DFT results

[DFT-r2SCAN] Cs3TeO4F (P-43m): average volume per atom = 26.2 Å³/atom
[DFT-HSE06] WPt2 (Immm): average volume per atom = 15.0 Å³/atom